Within a collision-limit estimate on CCSD(T)//PBE0-D3(BJ) with Lindemann falloff, the gas-phase reaction CH3NH2 → CH3 + NH2 (remark: not checked against measurements) is found to have a log10 of the upper limit to the rate constant in s⁻¹ at 300 °C in 100 Pa of N₂ of -15.9.
Within a collision-limit estimate on ωB97M-V//PBE0-D3(BJ) with Lindemann falloff, the gas-phase reaction SiF4 → SiF3 + F (remark: not checked against measurements) is found to have a log10 of the upper limit to the rate constant in s⁻¹ at 300 °C in 100 Pa of N₂ of -44.6.
Within a collision-limit estimate on PBE0-D3(BJ) with Lindemann falloff, the gas-phase reaction CH3N(CH3)CH2CH2NCH2 → CH3N(CH3)CH2CH2 + CH2N (remark: not checked against measurements) is found to have a log10 of the upper limit to the rate constant in s⁻¹ at 300 °C in 100 Pa of N₂ of -6.8.
the gas-phase reaction ZrCp2Cl2 → ZrCp2Cl + Cl was studied in a collision-limit estimate on r2SCAN-D4//PBE0-D3(BJ) with Lindemann falloff (remark: not checked against measurements), where its log10 of the upper limit to the rate constant in s⁻¹ at 300 °C in 100 Pa of N₂ equals -21.5.